According to DFT (PBEsol), a neutral monovacancy in hexagonal-diamond Ge (36-atom supercell at +1.2% equibiaxial strain parallel to (0001), pure elements as reservoirs) has a defect formation energy of 2.3 eV. Experimentally, Ge (Fd-3m) has a vacancy formation energy of 2.01 eV.
At the DFT (PBEsol) level, a neutral Cu vacancy in CuAlTi2O6 [R3] (40-atom cell) shows a mean outward relaxation of the nearest neighbours around the defect of 0.069 Å and a maximum atomic displacement in the host lattice of 0.082 Å.
At the DFT (PBEsol) level, Cu [Fm-3m] (remark: doubtful) shows a crystallographic density D$_x$ of 9.298 g cm⁻³. Experimentally, Cu (Fm-3m) has a density of 8.96 g/cm³ (fc cubic, 293 K).
According to revPBE, IrO2 [Pa-3] has a calculated bandgap of 0.0 eV. When IrO2 (rutile, P42/mnm) is measured, the band gap is 0 eV (metallic, no gap).
At the DFT (PBEsol) level, the (0 1 0) facet of Sn$_2$Ge$_3$Se$_2$Te$_3$ [Cm, no. 8] (6.3 Å slab) shows a mean nearest-neighbor separation of 2.655 Å, a film thickness (nucleus to nucleus) of 4.469 Å and a shortest interatomic distance d$_{min}$ of 2.348 Å.
At the r2SCAN meta-GGA level, a sheet of ordered Sb$_2$Se$_{1.5}$Te$_{1.5}$ shows an a-axis lattice constant of 4.162 Å, a cell parameter along the b axis of 7.165 Å and a thickness d from the bottommost to the topmost atom of 7.574 Å.
According to Stillinger-Weber (force field), Hg$_2$Zn$_2$S$_3$Se [P3m1, no. 156] has a lowest zone-center optical phonon frequency (negative if imaginary) of 43.71 cm-1.
At the EAM (force field) level, Ni2Cu3 [C2/m] shows a V/N of 12 Å³/atom.